{"formula": "La3Ta2N6", "sg": "I4/mmm, No. 139", "xc": "r2SCAN meta-GGA", "elastic constant C11 [GPa]": 300, "elastic constant C12 [GPa]": 145, "elastic constant C13 [GPa]": 100, "elastic constant C33 [GPa]": 268, "elastic constant C44 [GPa]": 77.2, "elastic constant C66 [GPa]": 133}
{"formula": "ordered PdGa0.25Al0.75", "sg": "R3, No. 146", "xc": "r2SCAN meta-GGA", "elastic constant C11 [GPa]": 252, "elastic constant C12 [GPa]": 117, "elastic constant C13 [GPa]": 118, "elastic constant C33 [GPa]": 258, "elastic constant C44 [GPa]": 70.0, "elastic constant C14 [GPa]": 5.4}
{"formula": "Pd3AgZn", "sg": "C2/m", "xc": "r2SCAN meta-GGA", "elastic constant C11 [GPa]": 218, "elastic constant C12 [GPa]": 109, "elastic constant C13 [GPa]": 134, "elastic constant C22 [GPa]": 198, "elastic constant C23 [GPa]": 139, "elastic constant C33 [GPa]": 185}
{"formula": "Ti8BiSb2", "sg": "C2/m", "xc": "r2SCAN meta-GGA", "elastic constant C11 [GPa]": 140, "elastic constant C12 [GPa]": 92.7, "elastic constant C13 [GPa]": 60.4, "elastic constant C22 [GPa]": 133, "elastic constant C23 [GPa]": 82.5, "elastic constant C33 [GPa]": 171}